{"formula": "rhombohedral intermetallic Ba2RhPd", "sg": "#160", "xc": "PET-OMAD-S (machine-learned potential)", "remark": "without LO-TO splitting", "ω_max(Γ) [1/cm]": 185}
{"formula": "monoclinic CaSbN", "sg": "#11", "xc": "PET-OMAD-S (machine-learned potential)", "remark": "without LO-TO splitting", "ω_max(Γ) [1/cm]": 634}
{"formula": "tetragonal intermetallic Hf3Ni2Ga", "sg": "#123", "xc": "HSE06", "remark": "without LO-TO splitting", "ω_max(Γ) [1/cm]": 186}
{"formula": "triclinic ordered Al0.5Ga1.5Te3", "sg": "#1", "xc": "PBEsol", "remark": "without LO-TO splitting", "ω_max(Γ) [1/cm]": 336}